Formula	Symmetry	Case	Method	Remark	Result
bare NiAl (110) substrate	-	surface Al atom (bonded to 6 Ni and 2 Al, and to Cl of the adsorbate; 0.2 Å above the adsorbate-free surface's top heavy atom; one of 2 alike) beside intact adsorbed MoO2Cl2, coverage 1.08 per nm²	r2SCAN+rVV10	-	smallest bond length d(Al–Ni) 2.47 Å; largest bonded Al–Ni distance 2.68 Å; Al-Al bond length (min) 2.87 Å; longest Al–Al bond length 2.92 Å; substrate–adsorbate bond distance d(Al–Cl) 2.34 Å
Al4C6Zr3	R-3m	r2SCAN structure	r2SCAN + Boltzmann transport with a constant mean free path	this method missed its lab check; may not be converged; so anisotropic that a polycrystal's value can lie far from the mean	apparent Hall density at T = 295 K based on the magnitude of the average RH 0.624 ×10²² cm⁻³; μH/λ at 295 K (mean free path λ in nm) 2.65 cm2/V·s